Computed values

According to HSE06, wurtzite AlN with Mg on 25% of the cation sites and W on 8.33% of the cation sites (stress-free, one quasi-random Al32Mg12W4N48 cell, single domain) (remark: the same calculation in r2SCAN+rVV10 missed its lab check) has a d33 of 10.3 pm/V, a d31 of -3.8 pm/V, a d15 of -2.8 pm/V and a d33,f piezo coefficient of a clamped thin film (c-axis direction) of 7.14 pm/V.
At the PBEsol level, B-doped wurtzite AlN with B on 16.7% of cation sites, confined to alternate (0001) planes (no applied stress or strain, Al40B8N48 cell, mono-domain) (remark: the same calculation in r2SCAN+rVV10 missed its lab check) shows a d33 of 5.6 pm/V, a d31 of -2.2 pm/V, a d15 of -2.4 pm/V and a d33,f piezo coefficient of a clamped thin film (c-axis direction) of 4.29 pm/V.
According to LDA, GaN (wurtzite), Li content 2.08% and Ti content 4.17% of cation sites (zero stress, one Ga45Ti2LiN48 special quasirandom structure (SQS), single-domain) (remark: the same calculation in r2SCAN+rVV10 missed its lab check) has a d33 of 3.2 pm/V, a d31 of -1.6 pm/V, a d15 of -3.3 pm/V and a d33,f piezo coefficient of a clamped thin film (c-axis direction) of 2.29 pm/V.
According to PBEsol, w-AlN with Ca at 18.8% of the metal sites and charge-balancing vacancies at 6.25% of the N sites (zero stress, one Al39Ca9N45 special quasirandom structure (SQS), single-domain) (remark: the same calculation in r2SCAN+rVV10 missed its lab check) has a d33 of 10.3 pm/V, a d31 of -3.9 pm/V, a d15 of -3.8 pm/V and a d33,f piezo coefficient of a clamped thin film (c-axis direction) of 6.69 pm/V.
At the LDA level, Si-substituted wurtzite Al0.67Sc0.33N (cation-site fraction 12.5%) with compensating cation vacancies (cation-site fraction 4.17%) (zero stress, one Al24Sc16Si6N48 special quasirandom structure (SQS), single-domain) (remark: the same calculation in r2SCAN+rVV10 missed its lab check) shows a d33 of 20.4 pm/V, a d31 of -7.2 pm/V, a d15 of -3.3 pm/V and a d33,f piezo coefficient of a clamped thin film (c-axis direction) of 11.77 pm/V.
At the PBEsol level, wurtzite GaN in which Be replaces 2.08% of the cations and O replaces 2.08% of the anions (zero stress, one Ga47BeN47O special quasirandom structure (SQS), single-domain) (remark: the same calculation in r2SCAN+rVV10 missed its lab check) shows a d33 of 2.7 pm/V, a d31 of -1.3 pm/V, a d15 of -2.7 pm/V and a d33,f piezo coefficient of a clamped thin film (c-axis direction) of 2.04 pm/V.
According to PBEsol, AlN (wurtzite), Zn content 16.7% and Ti content 16.7% of cation sites (zero stress, one Al32Zn8Ti8N48 special quasirandom structure (SQS), single-domain) (remark: the same calculation in r2SCAN+rVV10 missed its lab check) has a d33 of 9.6 pm/V, a d31 of -3.8 pm/V, a d15 of -2.9 pm/V and a d33,f piezo coefficient of a clamped thin film (c-axis direction) of 6.20 pm/V.
At the r2SCAN level, GaN (wurtzite), Zn content 12.5% and Hf content 12.5% of cation sites (zero stress, one Ga36Zn6Hf6N48 special quasirandom structure (SQS), single-domain) (remark: the same calculation in r2SCAN+rVV10 missed its lab check) shows a d33 of 6.8 pm/V, a d31 of -2.9 pm/V, a d15 of -3.0 pm/V and a d33,f piezo coefficient of a clamped thin film (c-axis direction) of 4.64 pm/V.
At the LDA level, AlN (wurtzite), Mg content 16.7% and V content 8.33% of cation sites (zero stress, one Al36Mg8V4N48 special quasirandom structure (SQS), single-domain) (remark: the same calculation in r2SCAN+rVV10 missed its lab check) shows a d33 of 9.3 pm/V, a d31 of -3.6 pm/V, a d15 of -3.0 pm/V and a d33,f piezo coefficient of a clamped thin film (c-axis direction) of 6.32 pm/V.
At the LDA level, polar Pca2₁ Hf0.5Zr0.5O2 containing B on 6.25% of cation sites together with compensating O-site vacancies on 1.56% of O sites (0 GPa, Hf15Zr15B2O63 quasirandom supercell, single configuration, single domain, 1-axis on the long axis, 3-axis on the polarization vector as defined from cubic fluorite) (remark: not checked against measurements; uncertain, as one strain is very soft) shows a d33 of -2.9 pm/V, a d31 of 0.3 pm/V, a d32 of -2.0 pm/V, a d15 of 0.7 pm/V and a d24 of 9.6 pm/V.
At the PBEsol level, polar o-ZrO2 co-doped on the cation sublattice with Gd (6.25%) and Ta (6.25%) (0 GPa, Zr28Gd2Ta2O64 quasirandom supercell, single configuration, single domain, 1-axis on the long axis, 3-axis on the polarization vector as defined from cubic fluorite) (remark: not checked against measurements) shows a d33 of -2.8 pm/V, a d31 of -2.7 pm/V, a d32 of -2.8 pm/V, a d15 of -3.1 pm/V, a d24 of 10.3 pm/V and a d33,f piezo coefficient of a clamped thin film (c-axis direction) of -4.64 pm/V.
According to HSE06, charge-compensated La/Ce co-doped polar orthorhombic Hf0.5Zr0.5O2 (Pca2_1) with La on 6.25% and Ce on 3.12% of cation sites and vacancies on 1.56% of O sites (0 GPa, Zr15Hf14La2CeO63 quasirandom supercell, single configuration, single domain, 1-axis on the long axis, 3-axis on the polarization vector as defined from cubic fluorite) (remark: not checked against measurements) has a d33 of -1.9 pm/V, a d31 of -3.9 pm/V, a d32 of -2.0 pm/V, a d15 of -4.6 pm/V, a d24 of 6.6 pm/V and a d33,f piezo coefficient of a clamped thin film (c-axis direction) of -3.60 pm/V.
At the r2SCAN+rVV10 level, Er-doped wurtzite GaN with Er on 50% of cation sites (zero stress, one Ga24Er24N48 special quasirandom structure (SQS), single-domain) (remark: this method missed its lab check; uncertain, as one strain is very soft) shows a d33 of 35.5 pm/V, a d31 of -14.8 pm/V and a d15 of -3.0 pm/V.
According to LDA, polar Pca2₁ HfO2 containing Ca on 6.25% of cation sites together with compensating O-site vacancies on 3.12% of O sites (0 GPa, Hf30Ca2O62 quasirandom supercell, single configuration, single domain, 1-axis on the long axis, 3-axis on the polarization vector as defined from cubic fluorite) (remark: not checked against measurements) has a d33 of -2.2 pm/V, a d31 of -0.2 pm/V, a d32 of -2.6 pm/V, a d15 of -1.1 pm/V, a d24 of 6.9 pm/V and a d33,f piezo coefficient of a clamped thin film (c-axis direction) of -3.23 pm/V.
According to HSE06, Pca2₁ HfO2 with 3.12% C on the cation sites (0 GPa, Hf31CO64 quasirandom supercell, single configuration, single domain, 1-axis on the long axis, 3-axis on the polarization vector as defined from cubic fluorite) (remark: not checked against measurements) has a d33 of -0.9 pm/V, a d31 of -4.0 pm/V, a d32 of -1.6 pm/V, a d15 of -3.7 pm/V, a d24 of 4.8 pm/V and a d33,f piezo coefficient of a clamped thin film (c-axis direction) of -2.47 pm/V.
At the PBEsol level, polar Pca2₁ HfO2 containing Eu on 6.25% of cation sites together with compensating O-site vacancies on 1.56% of O sites (0 GPa, Hf30Eu2O63 quasirandom supercell, single configuration, single domain, 1-axis on the long axis, 3-axis on the polarization vector as defined from cubic fluorite) (remark: not checked against measurements) shows a d33 of -2.3 pm/V, a d31 of -2.2 pm/V, a d32 of -2.1 pm/V, a d15 of -2.6 pm/V, a d24 of 7.6 pm/V and a d33,f piezo coefficient of a clamped thin film (c-axis direction) of -3.70 pm/V.